- FeCoPtNi5 (space group Pmm2): AM05 net magnetic moment 1.00 μB per atom